First-principles data

| formula | space group | system | functional | remark | result |
|---|---|---|---|---|---|
| amorphous SiO2 surface bearing 4.1 OH groups per nm² | - | tricarbonyl(1,3-cyclohexadiene)ruthenium adsorbed on a full inhibitor layer of (dimethylamino)trimethylsilane (bound by SiMe3(NMe2) + H* → SiC3H9* + C2H7N; 2.8 per nm²), less one molecule per cell,, 1.45 nm² cell, gas at 10 Pa | transition-state theory on r2SCAN+rVV10 | not checked against measurements; one patch of a glass that a learned potential made; the slab has a lower form; with estimated vibrations | log₁₀ of the equilibrium fractional surface coverage of the undissociated molecule at 250 °C, reactions excluded -8.4 |
| HCl adsorbed on Ru(0001), with a quarter layer of O in hcp hollows (2×2) | - | coverage 0.99 per nm², intact | vdW-DF2 | not checked against measurements; at best metastable, as a reacted form is lower in r2SCAN+rVV10 | adsorption energy (negative if bound) -0.40 eV |
| amorphous Si3N4 with 4.3 NH2 and 4.3 NH per 100 Å² of surface | - | tetrakis(dimethylamido)hafnium adsorbed on a full inhibitor layer of benzotriazole (bound by benzotriazole + NH2* → C6H4N3* + NH3; 3.4 per nm²), 1.16 nm² cell, gas at 10 Pa | transition-state theory on HSE06-D3(BJ)//r2SCAN+rVV10 | not checked against measurements; one patch of a glass that a learned potential made; the slab has a lower form; with estimated vibrations | log₁₀ of the equilibrium fractional surface coverage of the undissociated molecule at 250 °C, reactions excluded -8.9 |
| neutral Fe atom interacting with a neutral Se atom in vacuum | - | lowest electronic state found, relative to the separate atoms | scalar-relativistic CCSD(T) | not checked against measurements | potential energy of interaction with the atoms 1.6 Å apart 3.370 eV; potential energy of interaction with the atoms 1.8 Å apart -0.986 eV; potential energy of interaction with the atoms 2 Å apart -2.346 eV |
| polar o-Hf0.5Zr0.5O2 with 6.25% of the cations replaced by Mg and 3.12% of the O sites left vacant as compensation | - | (111) film at +2% biaxial strain, one quasi-random Hf15Zr15Mg2O62 cell, single domain, axis 1 the long one and 3 along the polarization as counted from fluorite | PBEsol | not checked against measurements | stiffness coefficient C44 64 GPa; stiffness coefficient C55 57 GPa; stiffness coefficient C66 84 GPa |
| the gas-phase reaction VOCl3 + NH3 → VOCl2(NH2) + HCl | - | - | PBE0-D3(BJ) | not checked against measurements; the barrier from the reactants' complex may be much higher | single-step enthalpy barrier at 298 K from separated reactants 65.2 kJ/mol; activation entropy at 298 K and 1 bar for a single step, relative to separated reactants -137 J/(mol K) |
| 4H-SiC | - | interstitial O atom adjacent to an interstitial N atom, 4H polytype, charge 0, spin 1/2, about Cs symmetry, nucleus: Si with 1 N at 1.72 Å and 3 C at 1.84 to 1.88 Å, 1.72 Å from the atom with the most spin | DD-PBE0 on HSE06 geometries | this charge is never the stable one; the isotropic part lacks core polarization | ²⁹Si isotropic hf coupling (Axx + Ayy + Azz)/3 12.2 MHz; anisotropic ²⁹Si hyperfine constant b (A∥ = a + 2b) -0.10 MHz |
| polar orthorhombic (Pca21) HfO2 with Si on 6.25% of the cation sites | - | stress-free, one quasi-random Hf30Si2O64 cell, uniform polarization reversal with oxygen crossing the cation planes, through Pbcm | r²SCAN | the same calculation in r2SCAN+rVV10 missed its lab check; real films switch at far lower fields | intrinsic switching field from the maximum slope of the energy path, forward 20.4 MV/cm; homogeneous-switching coercive field from the path's steepest slope, backward 20.3 MV/cm |
| Cd single atom on defective free-standing 1H-WS2 monolayer with one missing W atom | - | - | RPBE on r2SCAN+rVV10 geometries | the same calculation in r2SCAN+rVV10 missed its lab check | maximum binding energy over all sites, relative to the free atom (positive = bound) 0.81 eV; ΔE at the most stable site, relative to an adatom on the defect-free sheet -0.96 eV |
| hydrogen transfer from adsorbed NHNH to the N-terminated ε-TaN(10-11) surface to form adsorbed NHN | - | - | rev-vdW-DF2 | not checked against measurements | energy of reaction with all species adsorbed separately -0.40 eV |
| orthorhombic LuSi | Cmcm | Si self-interstitial | PBEsol + transition-state theory with r2SCAN vibrations | the same calculation in r2SCAN missed its lab check on diffusion in compounds | log₁₀ of the defect's own diffusivity parallel to a (cm²/s, not multiplied by defect concentration) at 300 °C -14.7 |
| a free-standing (112) film of 8 cation layers cut from tetragonal (P42/nmc) HfO2 | - | indexed on a 3.6 × 3.6 × 5.2 Å cell, with 5 H2O taken up on each face per 36 Å² cell | r2SCAN on r2SCAN+rVV10 geometries | not checked against measurements; the film left that phase as it relaxed, and what it became depends on the search | surface excess energy per unit area relative to the parent crystal and gaseous H2O at 0 K, averaged over both sides -1.199 J m-2; excess energy over the bulk monoclinic (P21/c) polymorph and free H2O molecules at 0 K -192.8 meV per cation |
| (111)-oriented bixbyite In2O3 with 6.8 oxygen atoms per nm² of its clean surface exchanged for bromine at 2 Br per O | - | 1.78 nm² cell | HSE06//r2SCAN+rVV10 | a rebuilt layer, which a real surface needn't reach | ΔV_vac relative to the unmodified surface, referenced to the bulk-like potential in the slab interior 1.52 eV |
| Si | - | substitutional Pd dopant, with the pure elements as reservoirs | rev-vdW-DF2 with HSE06 band edges | not checked against measurements | midgap formation energy 1.10 eV; q minimizing the formation energy E_f(q) at EF = Eg/2 above the VBM 0.00 e |
| perovskite BaTiO3 with 1 Ti vacancy and 2 O vacancies in 8 formula units | - | lowest arrangement found, stress-free, space group Cm, pseudocubic axes a ≤ b ≤ c | LDA | the same calculation in r2SCAN+rVV10 missed its lab check; the cell is polar, so this may be a frozen ferroelectric's response | wavenumber of the soft transverse optical phonon polarised along a 112 1/cm; soft-mode frequency along the b axis 112 1/cm; soft phonon frequency for polarization along c 105 1/cm; soft-mode share of the a-axis lattice permittivity 0.31; relative contribution of the soft mode to the lattice dielectric constant along b 0.31; soft-mode fraction of the ionic dielectric constant along c 0.15 |
| melt-quenched amorphous InGaZnO4 (quench rate 270 K/ps) | - | Zn atom (bonded to 4 O and 1 H; to 4 O without the defect; 2.02 Å from the defect) at interstitial H (charge -1; as H on metal; nearest metals Zn at 1.6 Å, Zn at 2.0 Å, In at 2.7 Å, Ga at 2.8 Å and Zn at 3.1 Å) | r²SCAN | not checked against measurements; a learned potential made the glass; usually not the lowest form at this charge; includes a lasting rearrangement of the glass; without the cell's charged background, about 0.2 eV higher per unit of positive charge; with the core hole its sign may differ | initial-state Zn 1s core-level shift (CLS) from the mean Zn binding energy in the defect-free film -0.46 eV; initial-state chemical shift of the Zn 1s XPS binding energy from the same atom's defect-free value -0.34 eV |
| Ag solute atom in the Σ7 (321)/[-111] symmetric tilt GB in face-centred cubic Cu | - | substituting for Cu 1.8 Å from the boundary plane, one solute atom per 0.96 nm² | r²SCAN | this method missed its lab check | E_seg relative to a substitutional site in bulk Cu (negative if bound) -0.31 eV |
| clean Mo(110) | - | ordered monolayer of the carboxylic acid C12H24O2 (R-COOH → RCOO* + ½ H2, R = undecyl), 4.09 molecules per nm², 2 per cell | BEEF-vdW on rev-vdW-DF2 geometries | this kind of calculation missed its lab check; such changes were mostly too negative; a carboxylate has bent over, and binds through its carbon too | coating-induced work function change -0.59 eV |
| SiClOH adsorbed on Si-terminated hexagonal MoSi2(10-11) | - | - | rev-vdW-DF2 | this method missed its lab check | formation energy (gas-phase reference states: H2O, SiH4, HCl, H2) -2.69 eV |
| wurtzite-type AlN | - | (0001) film at +2% biaxial strain, lowest unconstrained path found for polarization reversal in 48 formula units | LDA | not checked against measurements | ferroelectric switching energy barrier 87.0 meV per formula unit |
| the aqueous cleavage of the Ga-N bond of [Ga(OH)3-NH2]⁻ (a cluster model of GaN in an alkali) by H2O2 (keeping its O-O bond) | - | 3 further explicit waters, etchant at 1 mol/L, a path on which the metal first binds the new group | PBE0-D3(BJ)/SMD//B3LYP-D4 | this method missed its lab check; the metal has fewer neighbors than in many solids, so may react far more easily than its film; the metal may hold too few waters; ωB97M-V's barriers on metals are below measured ones | Gibbs free energy barrier at 25 °C (largest rise from the reactants or any preceding minimum) 27.1 kJ/mol; log10 of the Eyring rate constant per bond (s⁻¹) at 25 °C and 1 M etchant 8.0 |
| tetragonal Pd2Be | I4/mmm | - | r²SCAN | not checked against measurements | open-sheet share of the Fermi surface area 100 % |
| polar o-Hf0.5Zr0.5O2 with 6.25% of the cations replaced by Lu and 1.56% of the O sites left vacant as compensation | - | (001) film at -2% biaxial strain, one quasi-random Hf15Zr15Lu2O63 cell, single domain, axis 1 the long one and 3 along the polarization as counted from fluorite | r2SCAN+rVV10 | not checked against measurements | stiffness coefficient C44 90 GPa; stiffness coefficient C55 94 GPa; stiffness coefficient C66 136 GPa |
| amorphous oxide of In and Ga in the atomic ratio 3:1 | - | metal atom (of those within 4 Å) whose 1s level changes most at interstitial H (charge +1) | HSE06 on r2SCAN geometries | such values missed their lab check, which had only other elements; a learned potential made the glass; some sites include a lasting rearrangement of the glass | mean absolute ¹¹⁵In NQCC (C_Q) for 12 sites occupied by In 183 MHz; lowest absolute value of C_Q(¹¹⁵In) across 12 sites occupied by indium 60 MHz; max. absolute ¹¹⁵In QCC (C_Q, 12 In sites) 348 MHz; 1σ width of the distribution of indium-115 quadrupolar coupling (C_Q) magnitudes over 12 In sites 83 MHz; mean magnitude of the ¹¹⁵In quadrupolar coupling constant C_Q over the 4 sites coordinated by 5 O 115 MHz; mean magnitude of the ¹¹⁵In quadrupolar coupling constant C_Q over the 7 sites coordinated by 6 O 232 MHz |